compound, space group, case, theory, remark, result, experiment
orthorhombic bismuth orthotantalate, -, O 1s XPS peak, HSE06 hybrid DFT, -, binding energy below the valence band edge 526.65 eV, -
tetragonal AgGaSiSe4, I-4, -, r2SCAN+rVV10, without LO-TO splitting, highest phonon wavenumber at q = 0 (without LO–TO splitting) 416 cm^-1, -
monoclinic Sr2Cu(SeO3)2Cl2, P21/c, -, r2SCAN and HSE06, -, highest polar LO phonon frequency 865 cm^-1, -
triclinic MgGaAlTe3Se, P1, -, r2SCAN and r2SCAN+rVV10, signs depend on the cell's orientation, EO coefficient r23 -0.82 pm/V; EO coefficient r31 -0.82 pm/V; EO coefficient r11 -0.78 pm/V; EO coefficient r22 -0.75 pm/V; EO coefficient r43 -0.69 pm/V; EO coefficient r12 0.62 pm/V, -
CoSc2IrO8, Cmmm, at 600 K, r2SCAN+U, -, lattice thermal conductivity along the a axis within a single 100 nm grain 3.9 W/mK; lattice thermal conductivity along the b axis within a single 100 nm grain 3.4 W/mK; intragranular κ_lat along the c axis (grain size 100 nm) 3.9 W/mK, -
hexagonal W3MoS8, P-6m2, at 600 K, r2SCAN+rVV10, -, median group velocity v_g of the heat carriers in the direction of maximum thermal conductivity 2.5 km/s; median lifetime of heat-carrying phonons along the direction of highest thermal conductivity 35 ps, -
monoclinic Pd(SeO3)2, P21/c, -, r2SCAN meta-GGA, -, strongest infrared line wavenumber 646 cm^-1; IR intensity of the most intense mode 1757 km/mol; total IR intensity 7193 km/mol; highest polar LO phonon frequency 794 cm^-1, -
tetragonal ZnFe2F6, P42/mnm, -, r2SCAN+U, -, Zn-projected ⟨ω_ph⟩ 189 cm^-1; Fe-projected ⟨ω_ph⟩ 217 cm^-1; F-projected ⟨ω_ph⟩ 283 cm^-1, -
monoclinic Tl2Hg2PdCl8, C2/m, positive charge carriers (holes), r2SCAN+SOC, "The holes are so heavy that they may hop rather than move in bands, which the calculation assumes", Seebeck coefficient at 300 K and a carrier concentration of 1e+18 cm⁻³ 711 μV/K; Seebeck coefficient at 300 K and a carrier concentration of 1e+19 cm⁻³ 512 μV/K; Seebeck coefficient at 300 K and a carrier concentration of 1e+20 cm⁻³ 315 μV/K; Seebeck coefficient at 300 K and a carrier concentration of 1e+21 cm⁻³ 122 μV/K, -
trigonal MgZnO2, P3m1, -, r2SCAN meta-GGA, -, C11 184 GPa; C12 123 GPa; C13 78.8 GPa; C33 319 GPa; C44 31.0 GPa; C14 -5.8 GPa, -
orthorhombic ZnPt3O6, Cmmm, -, r2SCAN+SOC, "The undoped crystal's own electrons and holes change the coefficient by 10 μV/K or more up to 10¹⁹ per cm³ at 600 K and up to 10²⁰ at 900 K, and the second set's often at heavier doping and lower temperature too. Those values hang on the gap, and on giving electrons and holes the same relaxation time. r2SCAN usually makes a gap too narrow. HSE06 gives these bands a gap of 1.12 eV", equilibrium electron-hole pair density of the undoped crystal at 300 K 2.1e+16 cm^-3; equilibrium electron-hole pair density of the undoped crystal at 600 K 6.4e+18 cm^-3; equilibrium electron-hole pair density of the undoped crystal at 900 K 4.9e+19 cm^-3, -
trigonal SrMgVF6, P-31c, -, r2SCAN+U, -, root-mean-square displacement of fluorine along the c axis at 298 K 0.131 Å; r.m.s. amplitude of thermal vibration of F transverse to the c-axis at T = 298 K 0.118 Å, -
Ni15O28, P-1, -, r2SCAN+U, -, energy above the convex hull 139 meV atom⁻¹; mass per unit volume 4.89 g/cc, -
triclinic CaAuF5, P-1, -, r2SCAN meta-GGA, -, highest polar LO phonon frequency 657 cm^-1, -
Ba3Sn2P4, P21/c, -, r2SCAN and r2SCAN+rVV10, -, ε_s 17.4, -
monoclinic AgGa(SeO4)2, C2/m, -, r2SCAN meta-GGA, -, strongest infrared line wavenumber 778 cm^-1; IR intensity of the most intense mode 1658 km/mol; total IR intensity 5998 km/mol; highest polar LO phonon frequency 966 cm^-1, -
orthorhombic SnGe3Te4, Pmn21, -, r2SCAN+rVV10, -, energy above the convex hull 41 meV atom⁻¹; cohesive energy (E_coh) 3.29 eV atom⁻¹; mass per unit volume 6.16 g/cc; formation energy per atom including spin-orbit coupling -0.074 eV atom⁻¹, -
orthorhombic calcium titanium oxide, -, positive charge carriers (holes), HSE06+SOC, -, maximum PF/τ at 300 K 28 ×10¹⁰ W/(m K² s); maximum PF/τ at 600 K 49 ×10¹⁰ W/(m K² s); maximum PF/τ at 900 K 58 ×10¹⁰ W/(m K² s), -
tetragonal BaMgPF, P4/nmm, -, r2SCAN meta-GGA, -, average second-order on-site IFC of Ba atoms 88 N/m; average second-order on-site IFC of Mg atoms 104 N/m; average second-order on-site IFC of P atoms 107 N/m; average second-order on-site IFC of F atoms 59 N/m, -
cubic ZnCoFe4O8, F-43m, at 600 K, r2SCAN+U, -, phonon thermal conductivity 9.4 W/mK; isotopically pure lattice thermal conductivity 9.4 W/mK; lattice thermal conductivity κ_L for 100 nm grains 5.4 W/mK; lattice thermal diffusivity α_L 2.6 mm²/s; C_V/V 3.58 MJ/(m³ K); heat-capacity-weighted phonon–phonon linewidth in per cent of frequency 4.0, -
orthorhombic NaCa4(BO3)3, Ama2, -, r2SCAN meta-GGA, -, ε_s 15.1, -
rhombohedral GeSbTe3, R3m, -, r2SCAN meta-GGA, -, resistivity ρ_a at T = 300 K 42 μΩ-cm; ρ_c(300 K) 110 μΩ-cm, -
tetragonal Mg4As2O, I4/mmm, -, r2SCAN meta-GGA, -, strongest infrared line wavenumber 130 cm^-1; IR intensity of the most intense mode 1332 km/mol; total IR intensity 5422 km/mol; highest polar LO phonon frequency 560 cm^-1, -
chromatite (calcium chromate(VI)), -, -, r2SCAN meta-GGA, -, energy above the convex hull 0.0 meV atom⁻¹; cohesive energy (E_coh) 5.35 eV atom⁻¹; mass per unit volume 3.17 g/cc, "density = 3.142 g/cm³ (chromatite, from unit cell)"